First-principles data

compound	symmetry	functional	result
TlCu2SnCl8	P-1	r2SCAN+U+rVV10	mean Tl Bader volume 32.1 Å^3; mean Cu Bader volume 13.5 Å^3; mean Sn Bader volume 12.5 Å^3; mean Cl Bader volume 28.6 Å^3
cubic RhPtCuIn	F-43m, no. 216	r2SCAN	mean Rh Bader volume 16.5 Å^3; mean Pt Bader volume 19.0 Å^3; mean Cu Bader volume 11.1 Å^3; mean In Bader volume 13.4 Å^3